Chlorine substituting for carbon (ClC) in 4H-SiC (on the hexagonal site of C, net spin 1 μB at charge 0 and 0 μB at charge -1) was studied in HISS (remark: such values missed their lab check), where its E_rel (q = 0, from the q = -1 geometry) equals 0.64 eV, its S (q = 0, from the q = -1 geometry) equals 9.5, its 1D effective phonon energy ħΩ, charge 0, 0/-1 CCD equals 63 meV, its E_rel (q = -1, from the q = 0 geometry) equals 0.53 eV, its S (q = -1, from the q = 0 geometry) equals 7.5 and its 1D effective phonon energy ħΩ, charge -1, 0/-1 CCD equals 65 meV.
Mg on Si's site in alpha-quartz SiO2 (P3221) (charge -1, spin 1/2, about C1 symmetry, nucleus: Si with 4 O at 1.60 to 1.65 Å, 1.65 Å from the atom with the most spin) was studied in r²SCAN on HSE06 geometries (remark: HSE06, which gave the structure, may spread the hole too far), where its Voronoi atomic spin population ρ equals -0.006 electrons.
Within RPBE//rev-vdW-DF2, the reaction CH* → C* + H* on Al-terminated γ-TiAl(110) (remark: not checked against measurements) is found to have a reaction energy at infinite separation of the adsorbed species of 0.10 eV.
bcc W(100) capped with a thin melt-quenched SiC layer (layer of 44 atoms per nm², mean of 2 samples, 161 Å² surface cell) was studied in r²SCAN (remark: a learned potential made the layer; the bare face reconstructs in this cell), where its d(W–C), mean over bonds between added atoms and substrate equals 2.25 angstrom and its d(W–Si), mean over bonds between added atoms and substrate equals 2.74 angstrom.
Within r²SCAN+rVV10, a short-circuited Mo(110)/Hf0.5Zr0.5O2(001)/Mo(110) capacitor with a polar Pca2_1 film (8 cation planes thick, ordered alloy, bcc Mo strained to fit the film, abrupt single-domain model, polarization counted from cubic fluorite, polarized from bottom to top, with one O vacancy between cation planes 4 and 5 from the bottom, on a site that is fourfold in the bulk, one per 79 Å², neutral cell) (remark: not checked against measurements) is found to have an E_f(vacancy) (vs. O2 at 0 K, uncorrected) of 6.56 eV, a Bader electron transfer ΔN (defect → bottom-electrode atoms) of -0.01 and an electrons transferred from defect to top-electrode atoms (Bader) of 0.00.
Within r²SCAN, a Ga atom (bonded to 4 O; 3.22 Å from the defect) at interstitial H (charge -1; as H on metal; nearest metals Ga at 1.7 Å, Zn at 1.7 Å, Zn at 2.8 Å, Ga at 3.1 Å and Zn at 3.2 Å) in amorphous InGaZnO4 (a-InGaZnO4) (remark: such values missed their lab check; a learned potential made the glass; usually not the lowest form at this charge) is found to have a ⁷¹Ga C_Q of 12.8 MHz and an electric field gradient asymmetry parameter of 0.48.
Within r²SCAN, an In atom (bonded to 6 O; 2.57 Å from the defect) at interstitial H (charge +1; as a hydroxyl; nearest metals In at 2.6 Å, In at 2.6 Å, In at 2.7 Å, In at 3.1 Å and In at 3.3 Å) in amorphous In2O3 (a-In2O3) (remark: such values missed their lab check, which had only other elements; a learned potential made the glass; the sign means little, as η is near 1) is found to have a QCC C_Q for In-115 of -137 MHz and an electric field gradient asymmetry parameter of 0.98.
Fluorine substituting for oxygen next to the oxygen vacancy (FO–VO) in cubic Sc2O3 (Ia-3) (in its lowest form at each charge) was studied in DD-r²SCAN (remark: not checked against measurements), where its Ω_rel at q = 0 equals 2.5 Å3.